{"compound": "Zr2Ni12P7", "space_group": "P-6", "method": "linear response in r2SCAN", "electron-phonon coupling parameter λel-ph": 0.25}
{"compound": "MgZn2-type YRe2", "method": "the Boltzmann equation for a metal (on r2SCAN's electron-phonon coupling, with PBEsol's spin-orbit correction)", "electron mean free path λ at 300 K (r2SCAN, with any SOC correction) [nm]": 3.4, "resistivity due to phonon scattering at 300 K, calculated with the r2SCAN functional and any correction for spin-orbit interaction [micro-ohm cm]": 52.85, "line resistivity at 8 nm linewidth and 300 K (square cross-section, r2SCAN with any spin-orbit coupling correction) [micro-ohm cm]": 53.3, "Drude transport lifetime τtr at T = 300 K [fs]": 6.96, "resistivity along the most resistive direction divided by that along the least resistive (r²SCAN, any spin-orbit correction included)": 1.30, "minimum over directions of the phonon-limited resistivity ρ at 300 K (r2SCAN, with SOC correction if any) [micro-ohm cm]": 44.67}
{"compound": "NaP5", "space_group": "Pnma", "method": "HSE", "computed electronic band gap [eV]": 2.0}
{"compound": "La3BiO7(0 0 1) slab", "space_group": "Cmcm", "method": "r²SCAN", "E_surf [J/m²]": 1.0}
{"compound": "K4ZnAs2", "space_group": "R-3m", "method": "HSE06+D3", "computed minimum direct band gap [eV]": 1.60, "computed band gap including spin-orbit coupling [eV]": 1.51, "volumetric mass density [g/cm3]": 2.58, "E_compound − E_competing phases [meV/atom]": 10}
{"compound": "Ba3ZnO4", "space_group": "R-3c", "method": "Meep, on r2SCAN with the gap of HSE06", "WGP ER (λ = 248 nm) [dB]": 4.6, "wire-grid polarizer transmittance at 248 nm [%]": 84}
{"compound": "CdBe4Te5", "space_group": "I-4", "system": "temperature: 300", "method": "r²SCAN", "r2SCAN BTE lattice thermal conductivity along c at 300 K [W/m-K]": 11.26}
{"compound": "Bi3Se2S", "space_group": "P-3m1", "method": "r2SCAN+D4", "formation energy [eV/atom]": -0.3}
{"compound": "CaNi2F6", "space_group": "P-31m", "method": "r2SCAN+U", "MFP above which phonons contribute half of κL at 300 K from the Boltzmann transport equation with r²SCAN+U [nm]": 19.6, "relative weight of four-phonon processes in the scattering of heat-conducting phonons at 300 K (r2SCAN+U Boltzmann transport) [%]": 7.8}
{"compound": "Pd4Au", "space_group": "I4/m", "method": "r²SCAN", "√⟨v_F²⟩ [10⁵ m/s]": 3.63, "ħω_p,a [eV]": 5.17, "plasma frequency for light polarized along b [eV]": 5.17, "c-axis plasma frequency [eV]": 5.07}
{"compound": "MgCdTeSe", "space_group": "R3m", "method": "DD-RSH-CAM with spin-orbit coupling", "computed electronic band gap [eV]": 2.0}
{"compound": "Hf3ZnO", "space_group": "Cmcm", "method": "r²SCAN", "elastic shear modulus [GPa]": 89, "Young's modulus E [GPa]": 226}
{"compound": "Ba2Sc2O5", "space_group": "Ima2", "method": "r²SCAN", "volumetric mass density [g/cm3]": 5.03, "E_compound − E_competing phases [meV/atom]": 33, "energy of cohesion [eV/atom]": 6.33}
{"compound": "Sc2S", "space_group": "P4/nmm", "system": "(001) surface", "method": "r²SCAN", "E_surf [J/m²]": 0.6}
{"compound": "Tl2Cu2SnS4", "space_group": "Ibam", "method": "Boltzmann equation in r2SCAN+rVV10", "r2SCAN Boltzmann-equation mean phonon linewidth relative to frequency at 300 K [%]": 49.92}
{"compound": "BaLa3Te4", "space_group": "Cmmm", "method": "r2SCAN+rVV10, for the best-conducting or the mean polarisation", "remark": "above a zero of ε1 at 1.62 eV that is too damped to count", "lowest plasmon energy (best-conducting or mean polarization) [eV]": 9.91}
{"compound": "Zr6ZnO", "space_group": "P-1", "system": "(121) surface", "method": "r²SCAN", "WF [eV]": 3.9}
{"compound": "LaAgZnAs2", "space_group": "P3m1", "method": "HSE", "computed minimum direct band gap [eV]": 0.82, "volumetric mass density [g/cm3]": 6.70, "E_compound − E_competing phases [meV/atom]": 4}
{"compound": "CoTi4S8", "space_group": "C2/m", "method": "r²SCAN", "computed electronic band gap [eV]": 0.0}
{"compound": "In4Se3S", "space_group": "R3m", "method": "G0W0 with spin-orbit coupling", "computed electronic band gap [eV]": 1.5}
{"compound": "TbCuS2", "space_group": "P21/c", "method": "r²SCAN", "volumetric mass density [g/cm3]": 6.38, "E_compound − E_competing phases [meV/atom]": -20}
{"compound": "Li2Cu3Ge", "space_group": "R-3m", "method": "r²SCAN", "redness minus yellowness (a* − b*)": -1.6}
{"compound": "HfTa3C4", "space_group": "Pm-3m", "method": "r2SCAN, at 300 K with vibrations", "phonon-corrected volume V at 300 K from the r2SCAN meta-GGA [Å³/atom]": 11.49}
{"compound": "RhCuGa2", "space_group": "Cmme", "method": "GGA-PBEsol", "square-wire resistivity ρ (w = 8 nm, T = 300 K) [micro-ohm cm]": 62.6}
{"compound": "MgPd6Cu2", "space_group": "P42/mnm", "method": "G₀W₀@r2SCAN", "G0W0 electron lifetime at 2 eV [fs]": 8.1, "inelastic mean free path of electrons at 2 eV from one-shot GW [nm]": 6.6, "inelastic mean free path of electrons at 5 eV from one-shot GW [nm]": 2.4, "G0W0 quasiparticle lifetime of holes 2 eV below the Fermi level [fs]": 2.2, "inelastic scattering length of holes at 2 eV in the G0W0 approximation [nm]": 0.3}
{"compound": "SrY2F8", "space_group": "C2/m", "method": "a fit to the RPA's screening (on r2SCAN's bands)", "range-separation parameter μ [Å⁻¹]": 1.50}
{"compound": "La3Bi2Se", "space_group": "P-3m1", "method": "r2SCAN+rVV10", "formation energy [eV/atom]": -1.6}
{"compound": "MnNi4Al3", "space_group": "R-3m", "method": "r2SCAN, quasi-harmonic to first order", "r²SCAN orientation-averaged coefficient of linear thermal expansion at 300 K [10⁻⁶/K]": 11.1, "average linear thermal expansion coefficient from 300 to 1000 K calculated with r2SCAN [10⁻⁶/K]": 12.1, "average Grüneisen parameter at 300 K (r2SCAN)": 1.74, "thermal pressure coefficient αK_T at 300 K calculated with r²SCAN [MPa/K]": 5.53}
{"compound": "LuAlB4", "space_group": "Pbam", "method": "r²SCAN", "elastic shear modulus [GPa]": 160, "Young's modulus E [GPa]": 374}
{"compound": "Ni34Zr3O40", "space_group": "I4/mmm", "method": "r2SCAN+U", "magnetic moment [μB per atom]": 0.0}
{"compound": "Ga4Sb3As", "space_group": "P-43m", "method": "r2SCAN+rVV10", "r2SCAN-BTE phonon thermal conductivity at 300 K, maximised over all directions [W/m-K]": 25.83}
{"compound": "In2AlAsSe3", "space_group": "P1", "method": "r2SCAN+rVV10", "elastic shear modulus [GPa]": 22, "Young's modulus E [GPa]": 55}